Relaxed structures from a DFT study of N2H4 adsorbed on bare In0.5Ga0.5As(110)

They can include metastable forms and reference structures, such as a clean host or a free molecule. Learned potentials proposed many of the starting structures, and made any amorphous part.

A slab (As30Ga15H4In15N2), relaxed in r2SCAN+rVV10 with the first 24 atoms held:
66
Lattice="10.1604 0 0 -0.0606 14.3474 0 0 0 26" pbc="T T F"
As 9.29 2.441 5
As 2.495 7.223 5.001
As 5.863 12.005 5.002
As 2.868 0.101 5.187
As 6.235 4.884 5.186
As 9.6 9.665 5.185
In 0.324 0.246 5.726
In 3.692 5.027 5.726
In 7.057 9.808 5.729
Ga 7.025 2.679 5.833
Ga 0.23 7.46 5.834
Ga 3.598 12.243 5.835
As 5.894 1.146 7.337
In 0.028 3.471 7.277
As 9.26 5.927 7.338
In 3.393 8.253 7.279
As 2.467 10.711 7.339
In 6.761 13.036 7.279
Ga 3.418 1.101 7.382
Ga 6.785 5.884 7.382
Ga -0.008 10.668 7.379
As 2.648 3.445 7.492
As 6.013 8.226 7.495
As 9.381 13.01 7.493
As 5.927 4.762 9.437
As 9.288 9.549 9.429
As 2.499 14.337 9.44
In 6.842 2.3 9.492
As 9.469 2.268 9.533
Ga 3.442 4.684 9.488
As 2.679 7.05 9.532
In 0.056 7.096 9.478
Ga 6.804 9.476 9.485
As 6.047 11.84 9.537
In 3.423 11.883 9.484
Ga 0.016 14.25 9.49
As 2.541 3.513 11.481
As 5.899 8.308 11.48
As 9.272 13.088 11.484
As 6.063 1.009 11.642
Ga 0.076 3.45 11.585
As 9.437 5.793 11.617
Ga 3.425 8.272 11.565
As 2.662 10.614 11.617
Ga 6.805 13.012 11.602
In 3.435 1.039 11.714
In 6.809 5.852 11.687
In 0.043 10.634 11.663
Ga 7.128 2.598 13.133
Ga 0.334 7.365 13.116
In 3.684 5.03 13.241
In 7.031 9.843 13.235
In 0.306 0.258 13.258
Ga 3.625 12.012 13.401
As 9.47 2.607 13.781
As 2.674 7.38 13.758
As 6.059 12.175 13.787
As 9.5 9.41 13.926
As 6.151 4.658 13.969
As 2.707 14.224 13.986
H 3.047 9.892 14.836
N 3.114 10.881 15.1
H 1.138 10.755 15.341
H 1.769 12.205 15.716
H 3.884 10.933 15.765
N 1.906 11.203 15.847

A slab (As30Ga15H4In15N2), relaxed in r2SCAN+rVV10 with the first 24 atoms held:
66
Lattice="10.1604 0 0 -0.0606 14.3474 0 0 0 26" pbc="T T F"
As 9.29 2.441 5
As 2.495 7.223 5.001
As 5.863 12.005 5.002
As 2.868 0.101 5.187
As 6.235 4.884 5.186
As 9.6 9.665 5.185
In 0.324 0.246 5.726
In 3.692 5.027 5.726
In 7.057 9.808 5.729
Ga 7.025 2.679 5.833
Ga 0.23 7.46 5.834
Ga 3.598 12.243 5.835
As 5.894 1.146 7.337
In 0.028 3.471 7.277
As 9.26 5.927 7.338
In 3.393 8.253 7.279
As 2.467 10.711 7.339
In 6.761 13.036 7.279
Ga 3.418 1.101 7.382
Ga 6.785 5.884 7.382
Ga -0.008 10.668 7.379
As 2.648 3.445 7.492
As 6.013 8.226 7.495
As 9.381 13.01 7.493
As 5.925 4.763 9.437
As 9.294 9.543 9.43
As 2.5 14.338 9.44
In 6.846 2.304 9.489
As 9.47 2.279 9.537
Ga 3.439 4.683 9.491
In 0.051 7.085 9.489
As 2.676 7.053 9.537
Ga 6.81 9.475 9.481
As 6.04 11.835 9.53
In 3.415 11.881 9.486
Ga 0.018 14.264 9.48
As 2.531 3.512 11.485
As 5.899 8.295 11.466
As 9.29 13.116 11.463
As 6.06 1.017 11.635
Ga 0.067 3.444 11.607
As 9.443 5.803 11.643
Ga 3.433 8.245 11.589
As 2.646 10.592 11.638
Ga 6.83 13.033 11.562
In 3.426 1.049 11.715
In 6.816 5.841 11.691
In 0.015 10.657 11.665
Ga 7.129 2.6 13.134
Ga 0.339 7.395 13.139
In 3.665 5.04 13.239
In 7.037 9.807 13.22
Ga 3.669 12.192 13.153
In 0.204 0.145 13.431
As 6.035 12.148 13.747
As 9.465 2.591 13.786
As 2.681 7.391 13.787
As 6.134 4.652 13.964
As 9.507 9.461 13.952
As 2.7 14.229 13.988
H 8.274 12.993 14.673
N 9.143 13.339 15.099
H 9.683 12.525 15.385
H 8.782 0.736 15.958
N 8.879 14.129 16.272
H 8.016 13.805 16.698
